First-principles data

With ωB97M-V/C-PCM//B3LYP-D4, we obtain for the aqueous-phase reaction between H2O and SiF3(OGe(OH)3) producing SiF3(OH) and Ge(OH)4 (solutes in molecular (undissociated) form, 1 M in pure water, implicit solvation only) (remark: checked against only a few measurements) a Gibbs energy of reaction at 25 °C of -3.0 kJ/mol.